{"formula": "Pb2ZrTiO6", "sg": "R3m", "xc": "GW (G0W0@PBE)", "computed bandgap energy [eV]": 3.89}
{"formula": "YIn₂GaO₆", "sg": "R3", "xc": "GGA-PBE", "average electron effective mass [m_e]": 0.25}
{"formula": "TiHfSe4", "sg": "Imma", "xc": "PBE+rVV10L", "atomic volume [A^3/atom]": 23.7}
{"formula": "CsCl-type TiOs", "xc": "GGA-PBEsol", "lattice constant a [Å]": 3.061, "mass density [g/cm^3]": 13.79, "mean nearest-neighbor separation [Å]": 2.651, "measured": "a = 3.081 Å (B2)"}
{"formula": "thenardite-type silver sulfate", "xc": "GGA-PBEsol", "average electron effective mass [m_e]": 0.47}
{"formula": "Sb₃GaSe₄Te₂", "case": "two-dimensional crystal, +1.5% biaxial strain in its plane", "xc": "GGA-PBE", "mean nearest-neighbor separation [Å]": 2.706, "geometric thickness (center to center of the outermost atoms) [Å]": 7.829, "shortest Ga–neighbor distance in the first coordination shell [Å]": 2.442, "longest center-to-vertex distance in the Ga coordination polyhedron [Å]": 3.772}
{"formula": "Y4BiAsO4", "sg": "C2/m", "xc": "MACE-MPA-0 (machine-learned potential)", "minimum optical phonon frequency ω_min at the Γ point (imaginary modes negative) [cm⁻¹]": 25.31}
{"formula": "BiPTe₂", "sg": "P3m1", "case": "on the lattice of BiAsTe2", "xc": "MACE-MPA-0+D3(BJ) (machine-learned potential)", "bulk modulus B [GPa]": 36}
{"formula": "Cd6SSe2Te3", "sg": "C2/m", "xc": "rev-vdW-DF2", "DOS near E_F (about ±0.4 eV) [states/eV per atom]": 0.258}
{"formula": "Ta₂NbWMo₂", "sg": "Cmm2", "case": "-0.5% biaxial strain in the (100) plane", "xc": "r²SCAN", "computed bandgap energy [eV]": 0.00}
{"formula": "scandium niobate", "sg": "P-4m2", "xc": "MACE-MPA-0+D3(BJ) (machine-learned potential)", "atomic volume [A^3/atom]": 10.6}
{"formula": "GeSi3", "sg": "P-4m2", "xc": "PBE0", "computed bandgap energy [eV]": 1.64}